Calculated properties

| Compound | Space group | System | Theory | Theoretical smallest direct gap [eV] |
|---|---|---|---|---|
| BaSiO₃ | Amm2, #38 | +1% biaxial strain parallel to (001) | RPBE | 2.906 |